Simulation summary

| crystal | space group | case | functional | lowest optical-branch frequency at the BZ center (negative for an imaginary mode) [cm^-1] |
|---|---|---|---|---|
| cubic NiSi | P2$_1$3 | on the lattice of IrSi | SevenNet-l3i5 (machine-learned potential) | 50.92 |